First-principles data

Within PET-MAD-S 1.6 (machine-learned potential), K2CdSiTe4 [Fmm2, No. 42] is found to have a shear modulus (Hill average) of 11.61 GPa, a Young's modulus (Hill average) of 29.01 GPa, a highest zone-centre vibration of the computed cell of 373.9 cm⁻¹, an energy relative to the I-42m order with 100% unlike pairs of 29.23 meV/atom, a Poisson's ratio (Hill average) of 0.249 and a longitudinal speed of sound in a polycrystal of 2.753 km/s.
LiAlSnPbO6 [R3, No. 146] was studied in DFT-LDA, where its energy of formation equals -2.20 eV per atom.
Within hybrid DFT (HSE06), Ta5Cu [P4/mmm] is found to have a volume of 17.1 Å³ per atom.
Within PET-OMAD-S+D3(BJ) (machine-learned potential), wurtzite ZnTe (uniaxial [11-20] strain of +2%) is found to have an energy relative to the unstrained cell of 2.004 meV/atom and a uniaxial stress, positive in tension of 1.210 GPa.
AgZnNbO4 [I-4, No. 82] (-1.5% biaxial strain parallel to (001)) was studied in SG4, where its volume equals 16.1 Å³ per atom.
Within DFT (r2SCAN), pyrite IrO2 (10 GPa) is found to have a density of states within about 0.4 eV of the Fermi level of 0.606 states/eV per atom.
SrCd2As2 [P-3m1, No. 164] (+1.6% uniaxial deformation along [0001], cell otherwise fixed) was studied in DFT (PBEsol), where its energy relative to the unstrained cell equals 1.342 meV/atom and its uniaxial stress, positive in tension equals 1.312 GPa.
V6Ru7 [R-3m, No. 166] (uniaxial [0001] strain of -0.75%) was studied in DFT (r2SCAN), where its volume equals 13.4 Å³ per atom.
Within PBEsol+SOC, Ru2Al3 [I4/mmm, No. 139] is found to have a density of states within about 0.2 eV of the Fermi level of 0.271 states/eV per atom.
V3W2Al [P4/mmm] was studied in hybrid DFT (HSE06), where its density of states within about 0.2 eV of the Fermi level equals 0.479 states/eV per atom, its shear modulus (Hill average) equals 86.60 GPa, its Young's modulus (Hill average) equals 229.7 GPa, its elastic constant C11 equals 380.2 GPa, its elastic constant C12 equals 169.2 GPa and its elastic constant C13 equals 136.5 GPa.
Experimentally, YFe2 (Fd-3m) has an ordered moment of 1.77 μB (cubic, for Fe, from net magnetization and neutron Y moment). YFe2 [Fd-3m] was studied in DFT (r2SCAN), where its density of states within about 0.2 eV of the Fermi level equals 1.052 states/eV per atom, its spin polarisation near the Fermi level equals -70.76 % and its largest spin moment on one atom equals 2.505 μB.
Within DFT (r2SCAN), MoRuCo2 [I4/mmm, No. 139] (cell parameters taken from TaRuCo2) is found to have a net moment of 0.77 μB per atom.